Q: What does DFT (r2SCAN) give for MnCr2Ta (No. 216) (+2.4% biaxial strain in the (111) plane, other dimensions held) (remark: without LO-TO splitting)?
A: The maximum zone-center phonon frequency (no LO-TO splitting) is 276 cm⁻¹.